Calculated properties

formula, symmetry, case, theory, result
ScAg5, C2/m, -, PBEsol, electronic density of states near the Fermi level (within about 0.2 eV) 0.457 states/eV per atom; Hill-averaged shear modulus GH 33.85 GPa; VRH-averaged elastic modulus E 92.09 GPa; νH 0.360; longitudinal sound velocity vl (polycrystalline) 4.066 km/s; transverse elastic wave velocity in the polycrystal 1.900 km/s
SnPt2Se6, C2/m, +1% uniaxial deformation along [010], PET-MAD-S 1.6+D3(BJ) (machine-learned potential), mean atomic volume 24 Å³/atom
NaCdI3, R-3, +2% isotropic strain within the (0001) plane, PET-OMat-S (machine-learned potential), strain-induced change in total energy 2.699 meV per atom; average in-plane stress (tensile positive) 0.566 GPa
AgAu2Sn4, R-3m, -, r2SCAN, calculated energy band gap 0.0 eV
GdRu2GeC, Cmcm, -, PBEsol, electronic density of states near the Fermi level (within about 0.2 eV) 0.561 states/eV per atom; spin polarization near the Fermi level -2.26 %; largest atomic spin magnetic moment 6.889 μB
KTlGe2H6, Pm, -, HSE06, Debye temperature derived from elastic moduli 132.2 K
C2H12F6N6Ti, C2/m, -, SevenNet-0+D3(BJ) (machine-learned potential), mean atomic volume 10 Å³/atom
CI3F3Ge, C2/m, -, HSEsol, calculated direct band gap 2.764 eV